At the r²SCAN level, an added Al atom in NiSi2 [Fm-3m] (having taken the site of one Si, which it pushed off) (remark: not checked against measurements; a lower pair with a displaced host atom isn't counted; the real crystal may never be dilute in its defects) shows an E_f − E_f,min for Al sites, Ni-rich limit bounded by zero native defect formation energy of 4.55 eV, an E_f − E_f,min for Al sites, Si-rich limit bounded by zero native defect formation energy of 3.80 eV and an E_f − E_f,min for Al sites at mid-range chemical potentials of 4.18 eV.